First-principles data

With PBEsol on r2SCAN geometries, we obtain for an extra Pt atom in amorphous Ta39Al14N47 (relaxed from the largest voids, mean over sites) (remark: the same calculation in r2SCAN missed its lab check; a learned potential made the glass; an estimate, as the glass settled further at some sites; other atoms move most in some hops; single hops understate the barrier to diffusion) a solution energy at the easiest hop's saddle (against bulk Pt) of 2.22 eV.

Calculations on a silicon–boron defect pair (Si(N)–B(Si)) in beta-Si3N4 (N site, CN = 3 (Si), d_avg = 1.73 Å, M = 1 μB (q = -1), 0 μB (q = -2), metastable at q = -2) with r2SCAN (remark: one charge is never the lowest (negative U); the same atoms are lower as another defect) yield a mass-weighted displacement ΔQ between the charge states (-1/-2) of 1.00 amu^½ Å and a largest displacement of an atom between the charge states (-1/-2) of 0.14 Å.